Calculated properties

## InGaTe (P3m1)
r²SCAN results
modulus of rigidity: 19 GPa
modulus of elasticity: 48 GPa

## Zn2Si2As3P (C2)
r2SCAN+rVV10 results
modulus of rigidity: 51 GPa
modulus of elasticity: 128 GPa

## AgCu2SbS4 (I-42m)
r²SCAN results
modulus of rigidity: 22 GPa
modulus of elasticity: 59 GPa

## NbCuSi (Pnma)
r²SCAN results
modulus of rigidity: 104 GPa
modulus of elasticity: 266 GPa

## LuNiP (P6_3/mmc)
r²SCAN results
modulus of rigidity: 72 GPa
modulus of elasticity: 183 GPa

## Hf6Zr3N (R-3m)
r2SCAN+rVV10 results
modulus of rigidity: 66 GPa
modulus of elasticity: 166 GPa

## RbBa23Sr8O32 (P4/mmm)
r²SCAN results
modulus of rigidity: 35 GPa
modulus of elasticity: 92 GPa

## BaCu2Te2 (Pnma)
r2SCAN+rVV10 results
modulus of rigidity: 25 GPa
modulus of elasticity: 66 GPa

## AgGa5Se4S4 (P-4)
r²SCAN results
modulus of rigidity: 24 GPa
modulus of elasticity: 62 GPa

## La3Ni6Zn5 (Immm)
r²SCAN results
modulus of rigidity: 25 GPa
modulus of elasticity: 70 GPa

## keithconnite (Pd20Te7)
r²SCAN results
modulus of rigidity: 23 GPa
modulus of elasticity: 66 GPa

## Pb3SnTe4 (P4/mmm)
r²SCAN results
modulus of rigidity: 27 GPa
modulus of elasticity: 67 GPa

## Nb3Pd (Cmmm)
r²SCAN results
modulus of rigidity: 60 GPa
modulus of elasticity: 162 GPa

## NiV11O18 (P1)
r²SCAN results
modulus of rigidity: 74 GPa
modulus of elasticity: 199 GPa

## LuMnRu (Imma)
r²SCAN results
modulus of rigidity: 43 GPa
modulus of elasticity: 115 GPa

## Y3Ti5N8 (R-3m)
r²SCAN results
modulus of rigidity: 163 GPa
modulus of elasticity: 398 GPa

## La3BiO6 (R-3)
r²SCAN results
modulus of rigidity: 41 GPa
modulus of elasticity: 110 GPa

## Zr2V2FeCo (Amm2)
r²SCAN results
modulus of rigidity: 45 GPa
modulus of elasticity: 121 GPa

## HfGe (Pnma)
r²SCAN results
modulus of rigidity: 72 GPa
modulus of elasticity: 185 GPa

## YPd2In2 (P2_1/m)
r²SCAN results
modulus of rigidity: 36 GPa
modulus of elasticity: 96 GPa

## Ba2S3 (I4_1md)
r²SCAN results
modulus of rigidity: 16 GPa
modulus of elasticity: 41 GPa

## NaGdS2 (R-3m)
r²SCAN results
modulus of rigidity: 32 GPa
modulus of elasticity: 78 GPa

## La2GaTe (R-3m)
r2SCAN+rVV10 results
modulus of rigidity: 24 GPa
modulus of elasticity: 62 GPa

## Bi4CdSe7 (P-3m1)
r2SCAN+rVV10 results
modulus of rigidity: 20 GPa
modulus of elasticity: 52 GPa

## La3Ni3Ga (Cmcm)
r²SCAN results
modulus of rigidity: 9 GPa
modulus of elasticity: 27 GPa

## BaCa2I6 (P-31m)
r²SCAN results
modulus of rigidity: 6 GPa
modulus of elasticity: 17 GPa

## Pd3PtS4 (P4_2/m)
r²SCAN results
modulus of rigidity: 40 GPa
modulus of elasticity: 110 GPa

## Hf2MoIn (P4/mmm)
r²SCAN results
modulus of rigidity: 61 GPa
modulus of elasticity: 158 GPa

## ZrSi2-type hafnium disilicide
r²SCAN results
modulus of rigidity: 102 GPa
modulus of elasticity: 245 GPa

## ZrBi (P6_3/mmc)
r²SCAN results
modulus of rigidity: 38 GPa
modulus of elasticity: 101 GPa

## Ca3WO6 (P21/c)
r²SCAN results
modulus of rigidity: 70 GPa
modulus of elasticity: 177 GPa

## Sc4O5 (I4/m)
r2SCAN+rVV10 results
modulus of rigidity: 106 GPa
modulus of elasticity: 264 GPa